formula & space group & case & method & magnetization M [μB per atom] \\
\hline
Ti$_3$CN & R3m, #160 & - & PBEsol & 0.05 \\
CoCuGa2 & Fm-3m & on the lattice of CoCuAl2 & PBEsol & 0.00 \\